First-principles data

[DFT (LDA)] titanium tin sulfide TiSnS4 (P2/m, no. 10): theoretical bandgap energy = 0.00 eV
[DFT-HSE06] titanium(IV) oxide (anatase): theoretical bandgap energy = 3.60 eV [lab value: band gap = 3.2 eV (anatase, bulk)]
[r2SCAN+D3(BJ)-ATM] Hf2ZrSe6 (R-3), sheet, 2 layers: theoretical bandgap energy = 0.85 eV
[r2SCAN0] ordered Si0.5Ge1.5COS (P1, no. 1): theoretical bandgap energy = 3.78 eV
[DFT-PBE] HfZrO4 (Pmmn), (010) surface, 3.5 Å film: theoretical bandgap energy = 3.65 eV
[DFT-PBE] MgO (Fm-3m): theoretical bandgap energy = 4.78 eV [lab value: band gap = 7.8 eV (direct)]
[HSE06@PBE] ordered Sn0.25Si0.75(100) surface (Pmn2_1, no. 31), film thickness: 8.1 Å, termination: H: theoretical bandgap energy = 1.74 eV
[DFT-r2SCAN] Nb2SnWS4Se4 (Pmm2, no. 25): theoretical bandgap energy = 0.00 eV
[DFT-PBEsol] YTaMo4 intermetallic (F-43m, no. 216): theoretical bandgap energy = 0.00 eV
[DFT (LDA)] antimony(III) sulfide (Pnma, no. 62), nanosheet, 2-layer slab: theoretical bandgap energy = 1.04 eV [lab value: bulk Sb2S3 (antimonite, Pnma): band gap = 1.7 eV]
[optB88-vdW] NbZrS2Te2 (P2/m, no. 10), nanosheet, 2-layer slab: theoretical bandgap energy = 0.00 eV
[DFT-PBEsol] β-Y2Si2O7 (C2/m), (110) surface, 16.1 Å film: theoretical bandgap energy = 4.29 eV